Calculated properties

compound; system; theory; remark; stable charge state q for E_F anywhere in the Si0.75Ge0.25 band gap [e]
interstitial H near the interface of nitrided SiO2 on Si0.75Ge0.25(110) strained to Si; 0.5 Å from interface 1 in a-SiO2, bonded to 1 N for q = +1 and to 1 Si for q = -1; HISS; "one site in one model; shallow levels aren't counted"; 1